Relaxed structures from a DFT study of the aqueous oxidation of the Si-H bond of Si(NH2)3-H (a cluster model of hydrogen-rich nitride or polysilazane) by H2O2; 3 further explicit waters, multistep oxidation

They can include metastable forms and fragments. Learned potentials proposed many of the starting structures.

An intermediate (15 H, 3 N, 5 O and 1 Si atoms, singlet), relaxed in B3LYP-D4 in a continuum of water:
24
pbc="F F F"
N 0.003 -0.605 -2.113
Si 0.535 -0.87 -0.212
N 0.912 -1.03 1.738
N -1.277 -0.406 0.267
H 1.968 -1.159 -0.581
O 0.024 1.859 0.198
O 1.028 0.832 -0.14
O -0.957 2.248 -2.166
O 0.018 -2.535 -0.275
O 0.326 1.733 2.773
H -0.691 -1.282 -2.444
H -0.36 0.345 -2.301
H 1.909 -1.224 1.869
H 0.712 -0.158 2.257
H -1.977 -0.648 -0.438
H -1.601 -0.812 1.148
H 0.168 1.861 1.775
H -0.378 2.852 -2.652
H 0.406 -1.795 2.194
H -1.234 0.634 0.365
H 0.828 -0.723 -2.707
H -0.561 2.185 -1.229
H -0.547 1.829 3.181
H 0.745 -3.131 -0.503

An intermediate (15 H, 3 N, 5 O and 1 Si atoms, singlet), relaxed in B3LYP-D4 in a continuum of water:
24
pbc="F F F"
N -1.792 -1.221 0.597
Si -0.877 0.394 -0.198
N -0.149 2.072 -1.042
N -1.006 -0.334 -1.787
H -1.979 1.22 0.359
O 1.597 -1.909 -0.483
O 1.581 -1.416 -1.848
O 0.415 -0.683 3.167
O 0.472 0.132 0.65
O 2.562 1.737 0.782
H -1.298 -2.098 0.398
H -2.763 -1.345 0.291
H -0.818 2.547 -1.657
H 0.103 2.743 -0.311
H -1.031 0.271 -2.607
H -1.666 -1.098 -1.929
H 3.156 1.321 1.423
H 0.43 -0.39 2.208
H 0.702 1.91 -1.591
H 0.635 -1.096 -1.95
H -1.813 -1.131 1.618
H 0.548 -1.641 3.133
H 1.765 1.126 0.736
H 1.228 -1.113 0.039

An intermediate (15 H, 3 N, 5 O and 1 Si atoms, singlet), relaxed in B3LYP-D4 in a continuum of water:
24
pbc="F F F"
N 1.805 -0.288 -0.552
Si 0.772 -0.456 1.137
N 0.449 1.251 1.122
N -0.155 -0.624 2.903
H 1.986 -1.015 1.782
O -2.565 -0.889 -1.529
O -1.234 -1.427 -1.831
O -1.65 1.676 -0.819
O -0.292 -1.526 0.502
O 0.035 0.595 -2.769
H 2.135 -1.213 -0.846
H 1.279 0.101 -1.355
H 0.149 1.718 1.976
H 1.069 1.872 0.603
H -1.125 -0.29 2.885
H -0.195 -1.609 3.183
H -0.482 -0.25 -2.502
H -1.086 1.571 -1.615
H -1.01 1.534 -0.079
H 0.321 -0.123 3.661
H 2.644 0.29 -0.437
H -2.36 0.019 -1.2
H 0.134 0.57 -3.731
H -0.624 -1.487 -0.488
